Calculated properties

crystal; space group; functional; remark; mixing enthalpy with respect to I4/mmm Fe4CoPd2Ni and I4/mmm Mn4CoPd2Ni [meV atom⁻¹]
NiPd2CoFe3Mn; C2/m, No. 12; HISS; doubtful: it includes the strain energy of another functional's geometry; 3.469